zinc-blende SiGe, vacancy–F complex (V_{Ge}–F_{i}), an ordered alloy, charge -2, spin 1/2, about Cs symmetry, nucleus: Si with 4 Ge at 2.39 to 2.41 Å, 2.39 Å from the atom with the most spin, mean of 2 alike | HSE (remark: the isotropic part lacks core polarization) | ²⁹Si isotropic hf coupling (Axx + Ayy + Azz)/3 -9.24 MHz | axial spin-dipolar term b of the ²⁹Si A-tensor (A∥ = a_iso + 2b) -2.43 MHz
disilicon dinitride oxide (Cmc2_1), Si vacancy (V_{Si}), charge -1, spin 1/2, about C1 symmetry, nucleus: Si with 1 O at 1.63 Å and 3 N at 1.71 to 1.74 Å, 1.71 Å from the atom with the most spin, the higher in isotropic coupling's size of 2 such | PBEsol on HSE06 geometries (remark: this charge is never the stable one; the isotropic part lacks core polarization) | ²⁹Si isotropic hf coupling (Axx + Ayy + Azz)/3 25.7 MHz | axial spin-dipolar term b of the ²⁹Si A-tensor (A∥ = a_iso + 2b) -0.97 MHz
quartz (silica) (P3_221), C–N complex (C_{O}–N_{O}), charge 0, spin 1/2, about C1 symmetry, nucleus: Si with 4 O at 1.61 Å, 4.4 Å from the atom with the most spin | HSE (remark: the isotropic part lacks core polarization) | ²⁹Si isotropic hf coupling (Axx + Ayy + Azz)/3 -7.57 MHz | axial spin-dipolar term b of the ²⁹Si A-tensor (A∥ = a_iso + 2b) -0.63 MHz
silicon, interstitial W (W_{i}), charge +1, spin 1/2, about C3v symmetry, nucleus: Si with 4 Si at 2.36 to 2.47 Å and 1 W at 2.73 Å, 2.73 Å from the atom with the most spin, mean of 3 alike | r²SCAN on HSE06 geometries (remark: sensitive to the k-mesh; the isotropic part lacks core polarization) | ²⁹Si isotropic hf coupling (Axx + Ayy + Azz)/3 -14.6 MHz | axial spin-dipolar term b of the ²⁹Si A-tensor (A∥ = a_iso + 2b) -9.01 MHz
beta-silicon nitride, vacancy–H complex (V_{N}–H_{i}), charge -1, spin 1/2, on the N site with 3 Si at a mean 1.74 Å, about C1 symmetry, nucleus: Si with 4 N at 1.71 to 1.74 Å, 5.48 Å from the atom with the most spin | HSE (remark: this charge is never the stable one; the isotropic part lacks core polarization) | ²⁹Si isotropic hf coupling (Axx + Ayy + Azz)/3 -36.0 MHz | axial spin-dipolar term b of the ²⁹Si A-tensor (A∥ = a_iso + 2b) -2.06 MHz
4H-silicon carbide, C–F complex (C_{i}–F_{i}), 4H polytype, charge -2, spin 1/2, about Cs symmetry, nucleus: Si with 4 C at 1.84 to 1.89 Å, 4.39 Å from the atom with the most spin, mean of 2 alike | r²SCAN on HSE06 geometries (remark: the isotropic part lacks core polarization) | ²⁹Si isotropic hf coupling (Axx + Ayy + Azz)/3 -26.1 MHz | axial spin-dipolar term b of the ²⁹Si A-tensor (A∥ = a_iso + 2b) -2.27 MHz